Simulation summary

## Sc4MgSi2 (P31m)
r2SCAN results
theoretical density: 2.89 g cm⁻³
energy relative to competing phases: 105 meV per atom
E_coh per atom: 4.40 eV per atom
density of states at the Fermi level: 0.68 per eV per atom

## Ru3Pt3Ga (P1)
r2SCAN results
theoretical density: 15.61 g cm⁻³
energy relative to competing phases: 80 meV per atom
E_coh per atom: 5.73 eV per atom
density of states at the Fermi level: 0.69 per eV per atom

## zinc germanate (I-42d)
r2SCAN+U results
theoretical density: 5.27 g cm⁻³
experimental value: Zn2GeO4 (hexagonal, R-3): density = 4.82 g/cm³

## Sr3Co2O5Br2 (Cmce)
r2SCAN+U+rVV10 results
theoretical density: 5.22 g cm⁻³
energy relative to competing phases: 7 meV per atom

## Sc4MoN4 (P4/nmm)
r2SCAN results
theoretical density: 5.14 g cm⁻³
energy relative to competing phases: 41 meV per atom
E_coh per atom: 6.44 eV per atom
density of states at the Fermi level: 0.19 per eV per atom

## BaCuFeO3 (I4mm)
r2SCAN+U results
theoretical density: 6.24 g cm⁻³
energy relative to competing phases: 189 meV per atom

## Rh2PdPtIn2Sb2 (Pm)
r2SCAN+rVV10 results
theoretical density: 10.86 g cm⁻³
energy relative to competing phases: 65 meV per atom
E_coh per atom: 4.64 eV per atom
density of states at the Fermi level: 0.36 per eV per atom

## CaTi2Te5 (Cm)
r2SCAN results
theoretical density: 5.18 g cm⁻³
energy relative to competing phases: 51 meV per atom
E_coh per atom: 3.90 eV per atom
density of states at the Fermi level: 0.32 per eV per atom

## L21 Co2TaAl
r2SCAN+rVV10 results
theoretical density: 10.50 g cm⁻³
energy relative to competing phases: -102 meV per atom
E_coh per atom: 6.01 eV per atom
density of states at the Fermi level: 0.19 per eV per atom

## Ag4CdFe2SnO8 (P2/c)
r2SCAN results
theoretical density: 6.89 g cm⁻³
energy relative to competing phases: 23 meV per atom
E_coh per atom: 4.07 eV per atom

## Cu5TeS4 (I4/mmm)
r2SCAN+rVV10 results
theoretical density: 6.13 g cm⁻³
energy relative to competing phases: 158 meV per atom
E_coh per atom: 3.64 eV per atom
density of states at the Fermi level: 0.53 per eV per atom

## MgPt (P213)
r2SCAN results
theoretical density: 11.36 g cm⁻³
energy relative to competing phases: 162 meV per atom
E_coh per atom: 4.45 eV per atom
density of states at the Fermi level: 0.38 per eV per atom

## BiInNbTe5 (P1)
r2SCAN+rVV10 results
theoretical density: 6.63 g cm⁻³
energy relative to competing phases: 39 meV per atom
E_coh per atom: 3.44 eV per atom
density of states at the Fermi level: 0.24 per eV per atom

## Pd5Ag2Si3 (Cmc21)
r2SCAN results
theoretical density: 9.15 g cm⁻³
energy relative to competing phases: 63 meV per atom
E_coh per atom: 4.47 eV per atom
density of states at the Fermi level: 0.27 per eV per atom

## FeOsO4 (P21212)
r2SCAN+U results
theoretical density: 8.16 g cm⁻³
energy relative to competing phases: -27 meV per atom

## Na2Ni2(SO4)3 (C2/c)
r2SCAN+U results
theoretical density: 3.20 g cm⁻³
energy relative to competing phases: 20 meV per atom

## LaTi3O6 (Cm)
r2SCAN+U results
theoretical density: 5.34 g cm⁻³
energy relative to competing phases: 53 meV per atom

## BaNi2HfO6 (Cm)
r2SCAN+U results
theoretical density: 7.23 g cm⁻³
energy relative to competing phases: 54 meV per atom

## AlTa3N6 (Ibca)
r2SCAN results
theoretical density: 9.74 g cm⁻³
energy relative to competing phases: 130 meV per atom
E_coh per atom: 6.83 eV per atom

## MgTa2Mn (P4/nmm)
r2SCAN results
theoretical density: 10.54 g cm⁻³
energy relative to competing phases: 49 meV per atom
E_coh per atom: 5.23 eV per atom
density of states at the Fermi level: 0.44 per eV per atom

## MoMn3AlAs4 (Pmn21)
r2SCAN+rVV10 results
theoretical density: 6.20 g cm⁻³
energy relative to competing phases: 116 meV per atom
E_coh per atom: 3.94 eV per atom
density of states at the Fermi level: 0.41 per eV per atom

## MoRe7Fe4 (R3m)
r2SCAN results
theoretical density: 16.03 g cm⁻³
energy relative to competing phases: 181 meV per atom
E_coh per atom: 6.26 eV per atom
density of states at the Fermi level: 0.91 per eV per atom

## Ti2(CN2)N2 (P-3m1)
r2SCAN+rVV10 results
theoretical density: 3.73 g cm⁻³
energy relative to competing phases: 123 meV per atom
E_coh per atom: 6.32 eV per atom

## SrZrNSF (Pmmn)
r2SCAN results
theoretical density: 4.58 g cm⁻³
energy relative to competing phases: 15 meV per atom
E_coh per atom: 5.96 eV per atom

## Ca7Cu17O24 (Pmm2)
r2SCAN+U results
theoretical density: 5.14 g cm⁻³
energy relative to competing phases: 39 meV per atom

## Ba2FeN2 (C2/m)
r2SCAN results
theoretical density: 5.63 g cm⁻³
E_coh per atom: 4.31 eV per atom

## GaGeF7 (P42/mmc)
r2SCAN+rVV10 results
theoretical density: 3.27 g cm⁻³
energy relative to competing phases: 108 meV per atom
E_coh per atom: 4.11 eV per atom

## nickel monoboride (P63/mmc)
r2SCAN results
theoretical density: 6.82 g cm⁻³
E_coh per atom: 5.44 eV per atom
density of states at the Fermi level: 0.75 per eV per atom
experimental value: NiB (CrB type, Cmcm): density = 7.13 g/cm³

## K7Mg3Os2Nb2O12F9 (P4/nmm)
r2SCAN+rVV10 results
theoretical density: 4.92 g cm⁻³
energy relative to competing phases: 12 meV per atom
E_coh per atom: 5.21 eV per atom
density of states at the Fermi level: 0.05 per eV per atom

## Rh2Si2Se (P21)
r2SCAN+rVV10 results
theoretical density: 7.22 g cm⁻³
energy relative to competing phases: 61 meV per atom
E_coh per atom: 5.48 eV per atom
density of states at the Fermi level: 0.20 per eV per atom

## Sc3O5 (P-1)
r2SCAN results
theoretical density: 3.83 g cm⁻³
energy relative to competing phases: 119 meV per atom
E_coh per atom: 6.79 eV per atom

## CaV4CoInSi (Cmcm)
r2SCAN results
theoretical density: 5.47 g cm⁻³
energy relative to competing phases: 55 meV per atom
E_coh per atom: 4.46 eV per atom
density of states at the Fermi level: 0.73 per eV per atom